Calculated properties

HZO (HfZrO4) in Pc, La-for-Zr substitution paired with a W-for-Hf substitution (LaZr–WHf), polar orthorhombic phase, Hf and Zr in alternate (001) planes, charge -3, spin 1, about C1 symmetry, nucleus: Zr with 7 O at 2.06 to 2.22 Å, 3.46 Å from the atom with the most spin by HSE06 (remark: hardly checked against measurements for such a metal; the isotropic part is numerically unsure by about 3 MHz; the isotropic part lacks core polarization) → smallest-magnitude principal value of the ⁹¹Zr hyperfine tensor -6.93 MHz, A(⁹¹Zr) principal value (middle in magnitude) -7.80 MHz, A(⁹¹Zr) principal value (largest in magnitude) -8.74 MHz
amorphous 1:3:6 indium-gallium-zinc oxide, Zn atom (with a share of the trapped electrons; neighbours O at 1.95, 2.15 and 2.17 Å; nearest metal Zn at 2.40 Å; 1.77 Å from the defect) at an O vacancy holding one H (charge -1; as H on metal; the missing O was bonded to 4 Zn; nearest metals Zn at 1.6 Å, Zn at 1.8 Å, Zn at 1.8 Å, Zn at 2.3 Å and Zn at 3.1 Å) by LAK ΔSCF on r2SCAN geometries (remark: not checked against measurements; a learned potential made the glass; metals trap two of the electrons, and in HSE06 such forms are almost never as stable as charge +1; without the cell's charged background, about 0.2 eV higher per unit of positive charge) → Zn 2p XPS binding energy shift vs. the mean over Zn atoms in the defect-free film 0.18 eV
fifth transition state in the aqueous cleavage of the Si-Ge bond of SiF3-Ge(SiH3)3 (a cluster model of SiGe) by F⁻, 3 further explicit waters, etchant at 1 mol/L, associative path; at this point: H transfer by ωB97M-V/SMD//B3LYP-D4 → charge of the central Si in Knizia's intrinsic atomic orbital scheme 2.05 e, intrinsic atomic orbital (IAO) charge of the departing germanium -0.46 e
H interstitial near where Al2O3 meets the (0001) face of Al0.25Ga0.75N, 4.6 Å into the amorphous Al2O3 from interface 2, the N face, (000-1), of Al0.25Ga0.75N against Al2O3, bonded to 1 O at charge +1, bonded to 1 Al at charge -1 by TASK (remark: one site in one model; its depth differs with its charge; the same calculation in HSE06 missed its lab check) → effective correlation energy U for defect charge q = 0 -3.71 eV
wurtzite ZnO in P63mc, Na on Zn's site by DD-RSH-CAM → off-centre displacement of the Na atom at charge +1 0.08 Å
the reaction Al(CH3CH(CH2)CH3)3* + Ni(tmeda)Cl2* → Al(CH3CH(CH2)CH3)3Cl* + Ni(tmeda)Cl* on Al-terminated Ni2Al3(10-11), tmeda: tetramethylethylenediamine by optB88-vdW//rev-vdW-DF2 (remark: the same calculation in rev-vdW-DF2 missed its lab check; the barrier may be far too high, as the path may not begin at the reactant's lowest pose; only an estimate, as no saddle converged) → activation energy relative to the separately adsorbed reactants 0.33 eV
amorphous In-Zn-O with In:Zn = 2:1, Zn atom (bonded to 4 O and 1 H; to 5 O without the defect; 2.21 Å from the defect) at an O vacancy holding two H (charge +2; as one H on metal and a hydroxyl; the missing O was bonded to 2 In and 2 Zn; nearest metals Zn at 2.2 Å, In at 2.2 Å, Zn at 2.3 Å, In at 2.6 Å and In at 2.9 Å) by LAK on r2SCAN geometries (remark: such values missed their lab check; a learned potential made the glass; includes a lasting rearrangement of the glass) → C_Q(⁶⁷Zn) 18.2 MHz
grain-boundary diffusion of Si along the Σ11 (113)[1-10] symmetric tilt boundary of fcc Rh by GGA-PBEsol (remark: the same calculation in r2SCAN missed its lab check) → diffusion activation energy along [1-10], including any defect formation 2.83 eV, diffusion activation energy along [33-2], including any defect formation 3.11 eV, activation energy in the easiest direction minus the bulk value -0.41 eV, effective boundary activation energy with segregation, Q_gb + E_seg, minus the bulk activation energy (lowest-Q direction) -0.72 eV
the gas-phase dissociative ionization e⁻ + Te(NEtMe)2 → Te(NEtMe)⁺ + NEtMe + 2 e⁻ by CCSD(T)//ωB97X-D3(BJ) (remark: not checked against measurements; a ground state's spin is unsure) → thermochemical threshold E_th(0 K) 9.09 eV
low-density a-InGaZnO4 (ρ = 5.24 g/cm³), In atom (neighbours O at 2.08, 2.08, 2.17, 2.21, 2.22 and 2.48 Å; nearest metal Ga at 3.02 Å; 3.45 Å from the defect) at an O vacancy holding one H (charge 0; as H on metal; the missing O was bonded to 2 In and 1 Ga; nearest metals Ga at 2.0 Å, In at 2.3 Å, In at 2.9 Å, Ga at 3.0 Å and In at 3.5 Å) by LAK on r2SCAN geometries (remark: a learned potential made the glass; it may ionize in a larger cell; this form is never the stable one in HSE06) → s-like net spin within the atom's PAW radius 0.007 electrons, atomic p spin population (PAW sphere) 0.002 electrons, d-projected spin population within the atomic PAW sphere 0.000 electrons
vacancy-compensated Pr-doped Hf0.5Zr0.5O2 (monoclinic, P21/c) with 12.5% Pr on cation sites and 3.12% vacancies on O sites, stress-free, one quasi-random Hf14Zr14Pr4O62 cell by r2SCAN+rVV10 → mass density ρ 7.723 g/cm^3, effective IR-active phonon frequency 326 cm⁻¹
the reaction CH3CH(CH3)OH* → CH3C(CH3)OH* + H* on Ir(111) precovered with 7.8 CO per nm², 1.03 nm² cell by r2SCAN+rVV10//rev-vdW-DF2 (remark: the same calculation in rev-vdW-DF2 missed its lab check on clean surfaces' barriers; the layer rearranges into a higher form than its reference, and a lower one may exist; the barrier may be too high, as the path starts above the reactants' lowest state; the barrier may be too low, as DFT didn't follow the whole path) → transition-state energy relative to the adsorbed reactant 0.75 eV
amorphous In-Zn oxide (In:Zn = 5:1), Zn atom (bonded to 4 O; 3.38 Å from the defect) at interstitial H (charge -1; as H on metal; nearest metals In at 1.7 Å, In at 1.8 Å, In at 2.7 Å, Zn at 3.4 Å and Zn at 3.6 Å) by r²SCAN (remark: not checked against measurements; a learned potential made the glass; usually not the lowest form at this charge; without the cell's charged background, about 0.2 eV higher per unit of positive charge; with the core hole its sign may differ) → Zn 1s XPS binding energy shift (initial-state approximation) referenced to the mean of all Zn sites in the defect-free film 0.15 eV, initial-state chemical shift of the Zn 1s XPS binding energy from the same atom's defect-free value 0.13 eV
gaseous AlMe3(C2H4), name: (ethylene)trimethylaluminium by binary-encounter-Bethe (BEB) theory on G0W0 levels//ωB97X-D3(BJ) (remark: not checked against measurements) → electron-impact total ionization cross section (TICS) at 10 eV 0.107 Å², electron-impact total ionization cross section (TICS) at 12 eV 0.866 Å², electron-impact total ionization cross section (TICS) at 15 eV 3.01 Å², electron-impact total ionization cross section (TICS) at 20 eV 7.54 Å², electron-impact total ionization cross section (TICS) at 30 eV 13.8 Å², electron-impact total ionization cross section (TICS) at 50 eV 18.4 Å²
4H-silicon carbide, N-for-C substitution paired with a Ti-for-Si substitution (NC–TiSi), 4H polytype, charge 0, spin 1/2, on the hexagonal site of C and the quasi-cubic site of Si, about Cs symmetry, nucleus: Ti with 3 C at 2.01 to 2.13 Å and 1 N at 2.11 Å, part of the defect and with the most spin by HSE06 (remark: not checked against measurements) → ⁴⁷Ti quadrupolar coupling constant -31.0 MHz, quadrupole asymmetry parameter 0.22
amorphous 2:1:3 indium-gallium-zinc oxide, Zn atom (bonded to 4 O; 2.33 Å from the defect) at interstitial H (charge -1; as a hydroxyl; nearest metals Zn at 2.1 Å, Zn at 2.3 Å, Zn at 2.4 Å, In at 2.5 Å and In at 2.7 Å) by r²SCAN (remark: not checked against measurements; a learned potential made the glass; the structure isn't a minimum in HSE06; metals trap two of the electrons, and in HSE06 such forms are almost never as stable as charge +1; includes a lasting rearrangement of the glass; without the cell's charged background, about 0.2 eV higher per unit of positive charge; with the core hole its sign may differ) → Zn 1s XPS binding energy shift (initial-state approximation) referenced to the mean of all Zn sites in the defect-free film 0.08 eV, initial-state chemical shift of the Zn 1s XPS binding energy from the same atom's defect-free value 0.01 eV
aminated monoclinic HfO2(001), with 3.8 bridging NH2 and 3.8 bridging OH per nm², Hf atom (bonded to 4 N, and to O and N of the surface) of intact adsorbed Hf(NMe2)4, coverage 0.95 per nm² by HSE06 ΔSCF on r2SCAN+rVV10 geometries (remark: not checked against measurements; the surface is metastable, as it has a lower form; at best metastable, as a reacted form is lower; less sure for a transition metal in a compound) → Hf 4f7/2 core-level shift referenced to Hf bound to 4 N in gaseous TDMAH -0.28 eV
gas-phase ligand-exchange reaction AlH2(CH3) + BH3 → AlH3 + BH2CH3 by PW6B95-D3(BJ)//ωB97X-D3(BJ) (remark: not checked against measurements) → reaction enthalpy ΔH_r (298 K) -12.8 kJ mol⁻¹
gas-phase ligand-exchange reaction RhCl(CO)2 + In(CH3)3 → Rh(CH3)(CO)2 + In(CH3)2Cl by ωB97X-D3(BJ) → d(Rh–C) of the new bond in the first product 2.04 Å, Rh-C Mayer BO (bond formed, product 1) 0.86, charge on Rh in the first product from Hirshfeld population analysis 0.23 e, interatomic distance R(In-Cl) of the newly created bond in the second product 2.36 Å, Mayer bond order between the newly bonded In and Cl atoms in the second product 0.92, q_Hirshfeld(In) in product 2 0.62 e
shorted capacitor of wurtzite Al0.67Sc0.33N (0001) on Al(111) and under Ru(0001), 8 cation planes thick, ordered alloy with zigzag chains of the rarer cation, fcc Al and hcp Ru strained to fit the film, abrupt single-domain model, polarized toward the top interface by r2SCAN+rVV10 (remark: the same calculation in HSE06 missed its lab check; an electrode reconstructed) → n-type SBH (polarization away from the interface) 1.10 eV, Φ_n (P pointing toward the interface) 1.84 eV, p-type SBH (polarization away from the interface) 2.34 eV, hole barrier Φ_h at the interface with positive bound polarization charge 1.60 eV
aqueous conversion of [Sc(C2HO4)(H2O)5]²⁺ (distorted pentagonal bipyramidal, singlet, ligand bound by 2 carboxyl O, protonated at carboxyl O) to [Sc(C2HO4)(H2O)7]²⁺ (dodecahedral, singlet, ligand bound by 1 carboxyl O, protonated at carboxyl O), balanced by liquid water; ligand, in any protonation state: oxalate by LC-ωPBE-D3(BJ)/SMD//B3LYP-D4 with no outer waters (remark: not checked against measurements) → standard Gibbs energy change (ΔG°, 25 °C) 44.3 kJ mol⁻¹
the reaction SiF3CH3* → SiF2CH3* + F* on Si/Ti-terminated C54-TiSi2(131) (axes a < b < c) by optB88-vdW//rev-vdW-DF2 (remark: the same calculation in rev-vdW-DF2 missed its lab check; DFT didn't follow the whole path) → transition-state energy relative to the adsorbed reactant 0.32 eV, energy of the activated complex relative to the reactant in the gas phase -0.55 eV
gallium(III) arsenide (GaAs), As antisite on the Ga site paired with a B-for-Ga substitution (AsGa–BGa), in its lowest form at each charge by DD-r2SCAN → P_min (q = 0), lowest principal value of the elastic dipole tensor P_ij (P > 0 for expansion) -10.4 eV, P_2 (q = 0), elastic dipole tensor eigenvalue with P_1 ≤ P_2 ≤ P_3 (positive for expansion) -8.2 eV, elastic dipole tensor, max. principal value (q = 0, > 0 for expansion) 2.2 eV
a-CaMgSi2O6, reaction Si-O + HF → Si-F + H-O of one molecule with one Si-O bond, at one 1.91 Å bond picked for a low product, with the attacked Si bonded to 5 O, and the leaving O to 2 Si and 1 Mg at angles of 93° and 138° to the bond by r2SCAN+rVV10 (remark: this method missed its lab check on reaction energies; a learned potential made the glass; other bonds change too; the search is unsure in glasses with a metal; the molecule splits at another bond first) → E(product) − E(empty glass) − E(free molecule) -1.44 eV
diamond cubic Si in Fd-3m, interstitial F next to interstitial O, net spin 0 μB at charge +1 and 1 μB at charge 0 by HSE06 (remark: one charge is never the lowest (negative U)) → configuration coordinate displacement ΔQ for the +1/0 transition 2.87 amu^½ Å, largest shift in atomic position between the relaxed +1 and 0 charge states 0.44 Å
iridium monosilicide (IrSi) in Pnma, Cl in an interstitial position (Cl_i), another low site, Cl next to 2 Si and 3 Ir, host Si displaced off the lattice sites, 0.74 Å from the nearest ideal Si site by r²SCAN (remark: rough, from a coarse k-mesh) → relaxation volume 18.9 Å3
bare Mo(110), band of the torsion of CH3 bonded to three Mo (one mode per cell) at the reacting site after the step NMe2* → NMe* + CH3* (earlier: NMe2 is adsorbed alone), 1.1 nm² cell by GGA-PBEsol (remark: such values missed their lab check in r2SCAN+rVV10; the product may have lower forms) → harmonic frequency 467 cm⁻¹
amorphous HfO2 on single-layer WS2, O atom (bonded to 1 H at 0.96 Å and 3 Hf at 2.22 to 2.33 Å; bonded to the added H; 6.0 Å into the amorphous HfO2 from the interface) at interstitial H (charge +1; 5.8 Å into the amorphous HfO2 from the interface) in a stack by HSE06 ΔSCF on HSE06+D3(BJ) geometries (remark: atoms' shifts narrowly missed their lab check; one small model of the interface) → O 1s core-electron binding energy shift (ΔCEBE), zeroed at the interior average of the amorphous HfO2 film without the defect 1.93 eV
HCl* + O* → OH* + Cl* on an Al-terminated NiAl(100) slab by harmonic transition-state theory on optB88-vdW//rev-vdW-DF2 (remark: the same calculation in rev-vdW-DF2 missed its lab check on barriers; no saddle, as the path falls straight to the products; a reactant or product has no intact minimum) → base-10 logarithm of the per-site reverse rate constant in s⁻¹ at 300 °C and unit coverages -1.0
amorphous In-Ga-O with In:Ga = 1:2, Ga atom (bonded to 4 O at 1.79 to 1.91 Å), defect-free, quenched sample 4 by HSE06 on r2SCAN geometries (remark: such values missed their lab check; a learned potential made the glass) → ⁷¹Ga QCC (C_Q) 15.8 MHz
O-doped 3C-SiC (F-43m) with 3.12% of the Si sites substituted (1.5×10²¹ cm⁻³), periodic array of neutral dopants, at the undoped r2SCAN lattice, site symmetry mm2, no spin-orbit coupling by TASK on r2SCAN geometries (remark: not checked against measurements) → shift upon doping of the lowest component of the split minority-spin CBM 0.174 eV, spectral weight (SW) of the lowest-energy minority-spin level arising from CBM splitting 57 %, shift due to doping of the second-lowest minority-spin level arising from the splitting of the conduction band minimum (CBM) 0.229 eV, host CBM character of the second-lowest CBM-derived minority-spin level 32 %
rutile stannic oxide in P4_2/mnm, vanadium-for-Sn substitution, charge 0, spin 1/2, about D2h symmetry, nucleus: Sn with 6 O at 2.06 to 2.08 Å, 3.7 Å from the atom with the most spin, mean of 4 alike by HSE06 (remark: the isotropic part lacks core polarization) → principal ¹¹⁹Sn hyperfine coupling constant of smallest magnitude -77.2 MHz, ¹¹⁹Sn HFC tensor principal value (second largest in magnitude) -77.4 MHz, largest-magnitude ¹¹⁹Sn A-tensor principal component -86.2 MHz